First-principles data

Within rev-vdW-DF2, the band of the Si-H stretch of SiH bonded to three Si (one mode per cell) at the reacting site before the step Si-H* + HfCl4 → Si-HfCl3* + HCl on Si(111) with 100% of its topmost atoms present as Si–H (one H each) (1.2 nm² cell) is found to have a harmonic wavenumber of 2070 cm-1. An O atom (in C5H7O2; bonded to C, and to Zr of the surface) of reacted acetylacetone (enol) (split into C5H7O2 (on Zr) and H (on O)) on hydroxylated monoclinic ZrO2(-111), with 4.5 bridging OH per nm² (coverage 0.75 per nm²) was studied in HSE06 ΔSCF on r2SCAN+rVV10 geometries (remark: its lab check passed, but had no case like this; other products may be lower), where its core-level O 1s binding energy (from the vacuum level of the adsorbate-free surface, calibrated to one measured line) equals 536.19 eV and its core-level O 1s binding-energy shift (relative to the substrate's own line) equals 1.56 eV. SnO2 (P42/mnm) with H on 3.12% of the O sites (1.7×10²¹ cm⁻³) (periodic array of neutral dopants, at the undoped r2SCAN lattice, no spin-orbit coupling) was studied in LAK on r2SCAN geometries (remark: the same calculation in HSE06 missed its lab check; the mass is rough, as the band is strongly mixed), where its optical effective mass of the electrons equals 0.640 m_e and its unscreened plasma energy equals 1.93 eV. Within ωB97M-V//ωB97X-D3(BJ), the reaction PFBr2(g) + e⁻ → PFBr(g) + Br⁻(g) (remark: not checked against measurements) is found to have a thermochemical threshold energy at 0 K of -0.49 eV. Within ωB97M-V//r2SCAN+rVV10, atomic O adsorbed on bare amorphous InGaZnO4 (coverage 0.86 per nm²) (remark: not checked against measurements; one small patch, and a learned potential made the glass; a bond of the surface opens) is found to have an adsorption energy (negative if bound) of -2.33 eV and an adsorption energy (against half a free O2 molecule) of 0.35 eV. Within HSE06 on r2SCAN geometries, an O atom (bonded to 1 In and 2 Zn; 3.56 Å from the defect) at interstitial H (charge -1; as a hydroxyl; nearest metals Zn at 2.4 Å, Zn at 2.4 Å, Zn at 2.5 Å, In at 2.7 Å and In at 3.0 Å) in amorphous In-Zn mixed oxide with a molar In-to-Zn ratio of 1:1 (remark: such values missed their lab check; a learned potential made the glass; it may ionize in a larger cell; metals trap two of the electrons, and in HSE06 such forms are almost never as stable as charge +1) is found to have a quadrupole coupling C_Q of ¹⁷O of 4.30 MHz. the gas-phase protolysis MoO2Cl2 + CH3OH → MoO2(CH3O)Cl + HCl was studied in CCSD(T)//ωB97X-D3(BJ) (remark: the same calculation in ωB97M-V missed its lab check on activation energies; its basis overbinds saddles with such heavy atoms, so the barrier is probably too low), where its activation enthalpy at 298 K (from separated reactants, singlet path) equals 25.3 kJ/mol. Vanadium incorporated on the silicon sublattice in zinc-blende Si0.5Ge0.5 (space group F-43m) (an ordered alloy, in its lowest form at each charge) was studied in r2SCAN meta-GGA (remark: not checked against measurements), where its isotropic principal value of the elastic dipole (positive if it expands the crystal) (charge -1, Fermi level at the valence band top) equals 3.3 eV. Within r2SCAN-D4/SMD//B3LYP-D4 with no outer waters, the aqueous conversion of [Fe(CN)4(H2O)2]²⁻ (octahedral, singlet, ligand bound by 4 C) to [Fe(CN)4]²⁻ (tetrahedral, quintet, ligand bound by 4 C) (balanced by liquid water; ligand, in any protonation state: cyanide) (remark: not checked against measurements; a species may have a lower form) is found to have a standard Gibbs energy change at 25 °C of 49.5 kJ/mol. Within harmonic transition-state theory on r2SCAN+rVV10//rev-vdW-DF2, the reaction CH2CO* → CH2* + CO* on Pt(111) (remark: the same calculation in rev-vdW-DF2 missed its lab check on barriers) is found to have a log10 of the forward rate constant in s⁻¹ (200 °C) of 3.9, a log10 of the forward rate constant in s⁻¹ (300 °C) of 5.6, a log10 of the forward rate constant in s⁻¹ (400 °C) of 6.9, a log10 of the backward rate constant in s⁻¹ (300 °C, per site at unit coverages) of 0.2 and a log10 of the reaction probability per collision from the gas (300 °C) of 0.0. The reaction O-H* + MoO2(acac)2 → O-MoO(OH)(acac)2* (MoO2(acac)2 = bis(acetylacetonato)dioxomolybdenum) on a-Ta2O5 (4.7 OH/nm²) (1.27 nm² cell, gas at 10 Pa) was studied in transition-state theory on optB88-vdW//r2SCAN+rVV10 (remark: r2SCAN+rVV10 missed its lab check on sticking probabilities; one patch of a glass that a learned potential made; the slab has a lower form; with estimated vibrations), where its log10 of the rate constant of the reaction from the adsorbed state in s⁻¹ (250 °C) equals 3.0. LaRu3Si2 (space group P6/mmm) (r2SCAN structure) was studied in HSE06 hybrid DFT, where its ballistic conductance per area (across the (0001) plane) equals 0.284 ×10¹⁵ S/m², its ballistic conductance per area (across the (10-10) plane) equals 0.130 ×10¹⁵ S/m², its ballistic conductance per area (across the (11-20) plane) equals 0.128 ×10¹⁵ S/m² and its ballistic conductance per area (across the (10-11) plane) equals 0.266 ×10¹⁵ S/m². Within rev-vdW-DF2, *CH3NCH2 → *CH3NCH + *H on Al3Ta(110) (Al-terminated) (remark: not checked against measurements) is found to have a reaction energy (each species adsorbed separately) of 0.60 eV. Interstitial W in TiC (space group Fm-3m) was studied in optB86b-vdW on r2SCAN geometries (remark: not checked against measurements; a lower, disordered structure isn't counted; it pushes an atom of Ti off its site), where its solution energy (against bulk W) equals 8.88 eV. single Hf atom on freestanding monolayer h-BN with a tetravacancy (one B and its three nearest neighbours missing) was studied in r2SCAN+rVV10 (remark: not checked against measurements; the atom falls into the opening, which then holds it; leaving the opening costs more), where its barrier to pass through the sheet from where it lands equals 0.00 eV. Within RPBE on rescaled r2SCAN geometries, Cu on one Al site paired with S displaced from the center of a second, vacant Al site in Al (space group Fm-3m) (108-site supercell) (remark: not checked against measurements; takes r2SCAN's k-mesh correction, which is too large for this functional; may include binding to the vacancy beside S; may not be converged with the k-mesh; only an order of magnitude, with no vibrational entropy) is found to have a log10 of the equilibrium pairing constant (the pairs' concentration over the product of the lone atoms', all per host atom, in dilute solution at 100 °C) of 2.1 and a log10 of the equilibrium pairing constant (the pairs' concentration over the product of the lone atoms', all per host atom, in dilute solution at 400 °C) of 1.7.